With r2SCAN+rVV10, we obtain for N/Si(100), coverage 10.2 N nm⁻², adsorbed on the clean p(2×2) buckled-dimer reconstruction (periodic surface cell, 1.18 nm² in area) (remark: a rebuilt layer, which a real surface needn't reach) a number of broken back bonds in the cell of 21.
With HSE06 on r2SCAN geometries, we obtain for an Au atom dissolved interstitially in amorphous La2O3 (mean over the most stable site of each cell) (remark: not checked against measurements; a learned potential made the glass) a transition level above valence band (+1/-1) of 2.76 eV.